At the r²SCAN level, MoNi4Cu2 [Cmmm] shows a ρ × λ (worst axis) of 17.0 ×10⁻¹⁶ Ω m² and a current spin polarization of -2 %.
At the r²SCAN level, rhombohedral Mn₄GaGe₃ [#146] shows a ρ × λ (worst axis) of 27.2 ×10⁻¹⁶ Ω m².
According to r²SCAN, orthorhombic Ca₃RhZn [#59] has a ρ × λ (worst axis) of 31.9 ×10⁻¹⁶ Ω m².
According to r²SCAN, triclinic La₃PtAg [#2] has a ρ × λ (worst axis) of 31.2 ×10⁻¹⁶ Ω m².
According to r²SCAN, tetragonal SrPt₂CuAl [#119] has a ρ × λ (worst axis) of 16.9 ×10⁻¹⁶ Ω m².
At the r²SCAN level, La2Rh2Sn3 [C2/m] shows a ρ × λ (worst axis) of 25.4 ×10⁻¹⁶ Ω m².
At the r2SCAN+U level, monoclinic Sr₂MnCmO₆ [#14] shows a ρ × λ (worst axis) of 31.7 ×10⁻¹⁶ Ω m² and a current spin polarization of 100 %.
At the r²SCAN level, triclinic Mg₄Ga₂Sn₃ [#2] shows a ρ × λ (worst axis) of 16.6 ×10⁻¹⁶ Ω m².
According to r²SCAN, hexagonal FeCoP [#189] has a ρ × λ (worst axis) of 28.7 ×10⁻¹⁶ Ω m² and a current spin polarization of 53 %.
According to r²SCAN, orthorhombic ScPd₅Au₂ [#55] has a ρ × λ (worst axis) of 30.1 ×10⁻¹⁶ Ω m².
According to r²SCAN, orthorhombic Mg₅Ga₃ [#65] has a ρ × λ (worst axis) of 12.1 ×10⁻¹⁶ Ω m².
According to r²SCAN, tetragonal La₄NbN₅ [#79] has a ρ × λ (worst axis) of 24.9 ×10⁻¹⁶ Ω m².
According to r²SCAN, ScZnIn [Imm2] has a ρ × λ (worst axis) of 22.9 ×10⁻¹⁶ Ω m² and a current spin polarization of 5 %.
At the r²SCAN level, orthorhombic Y₃GeC [#63] shows a ρ × λ (worst axis) of 108 ×10⁻¹⁶ Ω m² and a current spin polarization of 41 %.
At the r²SCAN level, Hf3Ti3In2 [Immm] shows a ρ × λ (worst axis) of 33.6 ×10⁻¹⁶ Ω m².
At the r²SCAN level, orthorhombic VW₂MnB₄ [#25] shows a ρ × λ (worst axis) of 16.3 ×10⁻¹⁶ Ω m² and a current spin polarization of -12 %.